Computed values

Crystal & Symmetry & Theory & Result \\
\hline
Na2TeO3 & P21/c & r2SCAN & bandgap pressure coefficient α$_{P}$ -51.8 meV/GPa; computed slope of E$_{g}$ versus the natural logarithm of volume 2.05 eV; computed V(∂E$_{g}$^dir/∂V) 1.96 eV; B 39.6 GPa \\
europium(II) iodide & Pnma & r2SCAN+rVV10 & bandgap pressure coefficient α$_{P}$ -137 meV/GPa; computed slope of E$_{g}$ versus the natural logarithm of volume 2.73 eV; computed V(∂E$_{g}$^dir/∂V) 2.73 eV; volume dependence of the magnetic moment, ∂ln m/∂ln V 0.00; B 20.0 GPa \\